According to DFT-r2SCAN, Zr2TiGeO8 (space group P2, No. 3) has a volume of 11.1 Å³ per atom.
According to DFT-r2SCAN, LaYO2(O2) (space group P21/m) has a volume of 14.0 Å³ per atom.
According to r2SCANh, Ag16Ga7Al8SbS32 (space group I-4, No. 82) has a volume of 21.7 Å³ per atom.
At the r2SCAN+rVV10 level, AgHg2InTe4 (space group I-42m, No. 121) shows a volume of 34.1 Å³ per atom.